Computed values

[GGA-PBEsol] W2MoSi6, slab model of the (100) surface, ~12 Å slab cut parallel to {112} of the tetragonal parent structure, with Ge occupying the outermost Si sites: E_vac − EF = 4.7 eV
[PBE+D3(BJ)] MnFeSeTe [Pmm2], isolated sheet, 3-layer slab (remark: doubtful): E_vac − EF = 4.3 eV
[LDA] MnAu4 [I4/m], (110) surface plane, film 9.1 angstroms in thickness: E_vac − EF = 5.0 eV
[AM05] MnCoPtNi, (110) film, about 8 Å thick (on the ordered crystal's own axes), with W for the outermost Mn: E_vac − EF = 4.9 eV
[GGA-PBEsol] In2CO [P-6m2], (11-20) surface, 7.7 Å film: E_vac − EF = 4.8 eV
[GGA-PBEsol] cubic SrSi2, (001) surface plane, film 6.6 angstroms in thickness: E_vac − EF = 3.4 eV
[GGA-PBEsol] SnPb2SiCGe3 [Amm2], (010) surface plane, film 16.6 angstroms in thickness: E_vac − EF = 4.3 eV
[r²SCAN] Hf2V2CN3 [C2/m], (010) surface plane, film 6.1 angstroms in thickness: E_vac − EF = 3.6 eV
[GGA-PBEsol] ordered MnS0.5Se0.5 [P3m1], (11-20) surface plane, film 8.0 angstroms in thickness (remark: not the ground state): E_vac − EF = 4.7 eV
[rev-vdW-DF2] Pb3Si2C3 [P3m1], isolated sheet, 1L (remark: doubtful): E_vac − EF = 4.1 eV
[GGA-PBEsol] orthorhombic InS [Pnnm], (010) surface plane, film 16.0 angstroms in thickness: E_vac − EF = 4.4 eV
[RPBE] ScNb2VB4 [Amm2], (010) surface plane, film 6.6 angstroms in thickness: E_vac − EF = 3.3 eV
[GGA-PBEsol] HfPtSi2 [Pmn21], (010) surface plane, film 11.4 angstroms in thickness: E_vac − EF = 3.9 eV
[RPBE] 3R-NbS2 [R3m], isolated sheet, 3-layer slab: E_vac − EF = 6.0 eV
[GGA-PBEsol] Ti2CuAl [Pmmm], (110) surface plane, film 4.6 angstroms in thickness (remark: doubtful: the cells may differ in a second way, such as a distortion that only some of them made, so their differences needn't come from the stated change): E_vac − EF = 4.6 eV
[r²SCAN] CrSi2 [P6422], (0001) surface plane, film 10.6 angstroms in thickness (remark: doubtful): E_vac − EF = 4.2 eV; vs observed: CrSi2 (P6222): work function = 3.78 eV